Calculated properties

Q: What does r2SCAN meta-GGA give for the perfect screw dislocation in cubic ZnSe [F-43m, no. 216] (Burgers vector b = 1/2⟨110⟩, ξ = ⟨110⟩, lowest-energy core configuration among those tried, dipole supercell, d_core–core = 20 Å) (remark: not checked against measurements)?
A: The minimum bond angle at the core is 86 deg, the max. bond angle in the core region is 135 deg, the minimum relative change in atomic Voronoi volume at the dislocation core, relative to bulk is -2.4 % and the maximum change in atomic Voronoi volume relative to bulk at the dislocation core is 11.8 %.

Task: estimate the DFT (PBEsol) result for Hf0.5Zr0.5O2:Mg (Pca2₁, 3.12% cation-site substitution, 1.56% of O sites vacant for charge balance) (epitaxial constraint: polar phase (111), biaxial strain +2%, orientation of lowest energy for this phase, 1 SQS, Zr16Hf15MgO63) (remark: not checked against measurements).
Answer: short lattice constant of the pseudocubic cell 5.079 Å, intermediate edge length of the pseudocubic cell 5.095 Å and longest pseudocubic axis 5.282 Å

Q: What does r2SCAN + harmonic transition-state theory give for a Ga dangling bond back-bonded to three N atoms near the interface of SiO2 on the polar faces of GaN (0.7 Å into the GaN from interface 1, the Ga face, (0001), of GaN against SiO2, total charge 0, reaction: Ga• + H2O → Ga-OH + H) (remark: one path at one site in one model; the released atom ends up bonded, not free; more than one step, with one saddle converged; only H's modes are counted, with one too many at the saddle; no tunnelling; not checked against measurements)?
A: The H/D KIE for the forward step at 125 °C is 3.2 and the H/D KIE for the forward step at 400 °C is 1.7.

Q: What does HSE06 on r2SCAN geometries give for an In atom (neighbours O at 2.03, 2.04, 2.20 and 2.22 Å; nearest metal In at 3.27 Å; 2.3 Å from the defect) at an O vacancy (charge +2; the missing O was bonded to 3 In; nearest metals In at 2.2 Å, In at 2.3 Å, In at 2.6 Å, Ga at 3.3 Å and Zn at 3.7 Å) in amorphous InGaZnO4 of low density (4.75 g/cm³) (remark: such values missed their lab check, which had only other elements; a learned potential made the glass; includes a lasting rearrangement of the glass)?
A: The ¹¹⁵In NMR quadrupolar coupling parameter C_Q is -467 MHz and the asymmetry parameter of the nuclear quadrupole interaction is 0.54.